- NiAgCu2 (space group P2, #3): SevenNet-0 (machine-learned potential) formation enthalpy 0.16 eV per atom